Simulation summary

PW91 run on IrCoNiAl3 in P4mm, tetragonal, Ge at the Al position (Ge(Al)) (next to 6 Al, 4 Ir and 4 Ni), with 16.7% germanium finished: mean density of states in a window of roughly ±0.4 eV centred on EF = 0.412 states/eV per atom, spin polarisation near the Fermi level = 2.40 %, net spin magnetisation per cell = 1.013 Bohr magnetons, maximum local spin moment = 0.494 Bohr magnetons
GGA-PBE run on HfSnSeS3, sheet (remark: doubtful: the cell and its end members may not have kept one structure) finished: ΔE_mix vs. isostructural 2D Sn2SeS3 and 2D Hf2SeS3 = 65.76 meV/atom
GGA-PBE run on CsCl-type cobalt aluminide, (110) face, 12.0 Å thin film finished: work function φ = 4.67 eV
HSE03 run on MnBiSbTe4 in R3m, rhombohedral, sheet, 2 layers thick finished: ionization potential (IP) = 4.54 eV
GGA-PBEsol run on NbMoCo4 in F-43m, cubic (remark: doubtful: differences from other cells or methods may come from unequal k-meshes, smearings or other settings) finished: spin polarisation near the Fermi level = -8.71 %, maximum local spin moment = 0.438 Bohr magnetons
GGA-PBEsol run on magnesium germanium nitride in P3m1, trigonal, (11-20) face, 6.4 Å thin film finished: electron affinity = 3.97 eV
WC run on GaAl2P3 in Imm2, orthorhombic, (100) face, 5.8 Å thin film finished: calculated band-gap energy = 0.38 eV
r²SCAN run on Ni2AlSb in Pmn21, orthorhombic finished: calculated band-gap energy = 0.00 eV
SevenNet-l3i5 (machine-learned potential) run on SiPb in P63mc, hexagonal, In at the Pb position (In(Pb)), substitution level 1/18 finished: ΔE_sub = -0.43 eV
r²SCAN+D3(BJ) run on AgCuIn4 in I422, tetragonal, neutral antisite In on the Cu sublattice (In(Cu)), 24-atom host supercell, chemical potentials taken from the elemental phases finished: E_f = 0.38 eV
GGA-PBEsol run on GeSi2N4 in Pm, B substituting for Ge (site 1 of 2), 1 in 4 finished: a-axis lattice constant = 7.647 Å, length of lattice vector b = 2.923 Å, lattice parameter c = 7.702 Å, average distance from the impurity site to the 4 nearest atoms = 1.614 Å, relative change in volume per atom = -3.693 %
GGA-PBEsol run on ScIn3Al2N6 in P3m1, trigonal, neutral missing N atom (V(N)) (site 2 of 6), supercell size: 36 atoms finished: mean radial shift ⟨Δr⟩ of the defect's first neighbours (negative if inward) = -0.059 Å, largest displacement magnitude among host-lattice atoms = 0.210 Å
r²SCAN run on Au2ZnSiO4 in P-3m1 (remark: doubtful) finished: mean density of states in a window of roughly ±0.4 eV centred on EF = 0.518 states/eV per atom
PBE+D3 run on Ga2NP in P-4m2, tetragonal, C at the N position (C(N)), substitution level 1/8 (remark: doubtful: it includes the strain energy of another functional's geometry) finished: ΔE_sub = 2.19 eV
DFT-LDA run on InAl2P3 in P3m1, trigonal finished: V/N = 21.5 A^3/atom
GGA-PBEsol run on TaWS4, sheet finished: work function φ = 5.91 eV
GGA-PBEsol run on Ta2NbC3 in P-3m1, trigonal, (10-10) face, 8.2 Å thin film finished: surface energy σ = 3.62 J m⁻²
GGA-PBEsol run on ordered Sc0.5Al0.5N in P4/mmm, tetragonal, neutral missing Al atom (V(Al)), 32-atom host supercell, chemical potentials taken from the elemental phases finished: E_f = 6.45 eV
GGA-PBE run on In2Ga5As7 in P1, triclinic finished: a-axis lattice constant = 4.160 Å, length of lattice vector b = 9.305 Å, lattice parameter c = 10.19 Å
GGA-PBEsol run on CoNiSi2 in Pmc21, orthorhombic, (010) face, 17.2 Å thin film finished: surface energy σ = 3.32 J m⁻²
r²SCAN run on hcp hafnium in P63/mmc, hexagonal, (10-10) face, 13.7 Å thin film finished: mean density of states in a window of roughly ±0.2 eV centred on EF = 1.110 states/eV per atom
GGA-PBEsol run on MgNi4S6 in R-3, rhombohedral, (0001) face, 10.7 Å thin film finished: surface energy σ = 0.99 J m⁻²
GGA-PBE run on Ta2MoCN2 in Amm2 finished: mean density of states in a window of roughly ±0.4 eV centred on EF = 0.191 states/eV per atom
GGA-PBEsol run on In6GaAs7 in P1, neutral Ga interstitial, 28-atom cell finished: largest displacement magnitude among host-lattice atoms = 0.113 Å